- Hf3ZrO8 in P-42m, -1% uniaxial strain along [001]: r²SCAN (remark: without LO-TO splitting) ω$_{max}$(Γ) 728 cm⁻¹
- Ag$_{2}$NaBN$_{2}$ in I4/mmm: PET-OMat-S (machine-learned potential) (remark: without LO-TO splitting) ω$_{max}$(Γ) 1648 cm⁻¹